Simulation summary

Within WC, ordered NaSi0.75Ge0.25 in Pmm2, orthorhombic (-0.5% (010) biaxial strain) is found to have a density of electronic states g(E) within roughly 0.2 eV on either side of the Fermi level of 0.260 states/eV per atom.
LaTa2Ge2 in I4/mmm was studied in r2SCAN meta-GGA, where its theoretical band-gap energy equals 0.00 eV.